When monoclinic GeSiN₂O (Cc) is calculated with PBE, the mean electron effective mass is 0.43 electron masses.